[r²SCAN] amorphous InGaZnO4 of low density (4.75 g/cm³), O atom (bonded to 2 In and 1 Ga; 2.37 Å from the defect) at interstitial H (charge +1; as a hydroxyl; nearest metals Ga at 2.4 Å, Zn at 2.6 Å, Ga at 3.2 Å, In at 3.2 Å and Ga at 3.4 Å) (remark: not checked against measurements; a learned potential made the glass; includes a lasting rearrangement of the glass; without the cell's charged background, about 0.2 eV higher per unit of positive charge; with the core hole its sign may differ): initial-state O 1s binding-energy shift (relative to its element's mean in the defect-free film) = -0.36 eV, initial-state O 1s binding-energy shift (relative to the same atom without the defect) = 0.11 eV
[optB88-vdW//r2SCAN+rVV10] bare Ru(0001), reaction Ru(EtCp)(NC4H4) → C11H12NRu* + H* (by C-H scission; Ru(EtCp)(NC4H4) = (ethylcyclopentadienyl)(pyrrolyl)ruthenium) at a full inhibitor layer of acetylacetone (enol) (bound by Hacac → C5H7O2* + ½ H2; 2.5 per nm²), 1.57 nm² cell (remark: not checked against measurements; a spectator ligand has slipped on or left its metal; other bonds change too; the inhibitors move aside, over an unknown barrier): reaction energy (from the separated reactants to the adsorbed products) = 0.57 eV
[rev-vdW-DF2//r2SCAN+rVV10] amorphous HfO2 with 6.7 OH per nm², reaction C4H10N* + H2O → BuNH2 + OH* at a full inhibitor layer of butylamine (bound by BuNH2 + OH* → C4H10N* + H2O; 4.2 per nm²), 1.19 nm² cell (remark: r2SCAN+rVV10 missed its lab check on layers' densities and losses; one patch of a glass that a learned potential made): reaction energy (from the separated reactants to the adsorbed products) = -0.68 eV, reaction energy (from the separated reactants to the separated products) = -0.15 eV, desorption energy of the gaseous product = 0.53 eV
[r2SCAN+rVV10] α-cristobalite SiO2(101) with 4.9 NH2 per nm², band of the symmetric Si-C stretch of CH3 bonded to Si (mixed with the bend of NH bonded to two Si; one mode per cell) at the reacting site after the step N-H* + SiMe3(NMe2) → N-SiMe3* + HNMe2, 1.6 nm² cell (remark: one of several forms of this termination; the product may have lower forms; less sure, as it couples to atoms that were held): share of the named motion in the band = 56 %